SnHgMg2S3Te (No. 44)
functional: HSE06
remark: doubtful: it includes the strain energy of another functional's geometry
E_mix (ref. Hg2Mg2S3Te and Sn2Mg2S3Te, both P4mm): 9.084 meV atom⁻¹